First-principles data

With LAK on r2SCAN geometries, we obtain for a Zn atom (bonded to 4 O; 3.79 Å from the defect) at an O vacancy holding two H (charge +2; as one H on metal and a hydroxyl; the missing O was bonded to 2 In and 2 Zn; nearest metals In at 2.1 Å, Zn at 2.1 Å, Zn at 2.4 Å, In at 2.8 Å and Zn at 3.0 Å) in amorphous indium-zinc oxide (1:2 In:Zn) (remark: such values missed their lab check; a learned potential made the glass; the sign means little, as η is near 1) a ⁶⁷Zn quadrupole coupling constant (C_Q) of -16.3 MHz.
With PBEsol on r2SCAN geometries, we obtain for the recoil ejection of O from the surface of surface obtained by adding 17.4 O atoms per nm² to bare Ru(10-10) (topmost O, bonded to 2 Ru atoms of the slab, initial velocity along the outward normal, 0.92 nm² supercell, T = 0 K) (remark: the same calculation in r2SCAN missed its lab check on differences between elements' cohesive energies) an energy cost of removing a neutral oxygen atom with all atomic positions fixed of 6.73 eV.